Simulation summary

formula & functional & areal energy density of the interface [J m-2] \\
\hline
LaB6 on In2AsP(001) & DFT (r2SCAN) & 0.46 \\
Ni3Sb deposited on CdS(0001) & DFT (r2SCAN) & 0.23 \\
NbIr deposited on AlGaAs2(001) & DFT (r2SCAN) & 1.04 \\
Hf deposited on InP(110) & DFT (r2SCAN) & -1.68 \\
Sc3RuC4 on Si(111) & DFT (r2SCAN) & 0.36 \\
ZrOs deposited on Ge(110) & DFT (r2SCAN) & 0.47 \\
Pt2Si on CdZnTe2(001) & DFT (r2SCAN) & 0.95 \\
WNi4 deposited on Ga2AsSb(110) & DFT (r2SCAN) & 0.75 \\
WNi4 deposited on InGaAs2(001) & DFT (r2SCAN) & 0.64 \\
Sr5Si3 on Si(110) & DFT (r2SCAN) & 0.58 \\
AuSn deposited on β-Ga2O3(-201) & DFT (r2SCAN) & 1.06 \\
LaRh2 deposited on CdTe(110) & DFT (r2SCAN) & -0.32 \\
CaGe2 deposited on AlGaN2(000-1) & DFT (r2SCAN) & 1.61 \\
Ni2Ge on α-Ga2O3(11-20) & DFT (r2SCAN) & 2.05 \\
Pd3Sn deposited on AlGaN2(0001) & DFT (r2SCAN) & 1.02 \\
V3Si deposited on O-terminated diamond(110) & DFT (r2SCAN) & -3.20 \\
IrSn2 deposited on 3C-SiC(001) & DFT (r2SCAN) & 1.56 \\
CaSn3 deposited on O-terminated diamond(111) & DFT (r2SCAN) & -3.06 \\
YSi on InGaAs2(001) & DFT (r2SCAN) & -0.18 \\
TaNi3 deposited on c-BN(001) & DFT (r2SCAN) & 3.94 \\
Ti5Si3 on AlSb(001) & DFT (r2SCAN) & 1.08 \\
La5Si3 deposited on Si(001), with segregated P & DFT (r2SCAN) & -0.26 \\
TiB2 deposited on BP(110) & DFT (r2SCAN) & 3.23 \\
Ho deposited on GaSb(001) & DFT (r2SCAN) & -2.39 \\